compound, space group, system, theory, remark, result, lab value
wurtzite aluminium nitride, P63mc, -, PBE+D3(BJ), -, calculated minimum direct band gap 4.302 eV, "band gap 6.2 eV (2H, direct)"
Sn2ZrTiO6, P4mm, -, DFT (PBE), -, V/N 14.3 Å³/atom, -
CsCl-type LuCd, Pm-3m, -, r2SCAN meta-GGA, -, DOS near EF (about ±0.2 eV) 0.648 states/eV per atom; ⟨vF⟩ 5.822 10⁵ m/s, -
ordered W0.5Mo0.5N, P-3m1, "+3% biaxial strain in the (0001) plane, other dimensions held", DFT (PBE), doubtful, energy relative to the unstrained structure 41.58 meV per atom, -
Ba2LiOsO6, Fm-3m, +0.75% biaxial strain in the (111) plane, DFT (PBE), -, magnetic moment 0.06 μB/atom, -
Ag2CuAl9, P4/mmm, +1.6% biaxial strain in the (001) plane, EAM (force field), -, energy relative to the unstrained structure 2.667 meV per atom; avg. in-plane stress (+ = tension) 1.557 GPa, -
NbSiC2, P3m1, +2% biaxial strain in the (0001) plane, PET-OMAD-S (machine-learned potential), -, V/N 12.5 Å³/atom, -
Ga4Al3As7, Cm, Cm order with 48% unlike pairs, DFT (PBE), -, effective mass of electrons 0.05 mₑ, -
Ga3Al2Sb3As2, R3m, -, MACE-MPA-0 (machine-learned potential), -, V/N 27.2 Å³/atom, -
chalcopyrite copper aluminum telluride, -, -, PET-OMAD-S (machine-learned potential), -, V/N 27.0 Å³/atom, -
ZrSiO4, F-43m, -1.5% biaxial strain in the (110) plane, B3LYP, -, calculated minimum direct band gap 6.641 eV, -
Pb2FeH6, Fm-3m, -, DFT (PBE), doubtful, hole effective mass mh* harmonically averaged over directions 4.149 mₑ, -
YScAl4N6, Cm, -, PET-OMAD-S (machine-learned potential), -, ΔEf -1.54 eV per atom, -
lanthanum silver oxysulfide (LaAgOS), P3m1, -, HSE06 hybrid DFT, -, calculated bandgap 0.81 eV, -
InBSb2, P3m1, -1.6% biaxial strain in the (11-20) plane, PBE+D3(BJ), "doubtful: the k-mesh, or the interpolation on it, may be too coarse", DOS near EF (about ±0.2 eV) 0.242 states/eV per atom, -
SbAlPAs, P3m1, -, RPBE, doubtful: it relaxed to a cell whose proportions differ from the given one's by over 8%, ΔEf -0.14 eV per atom, -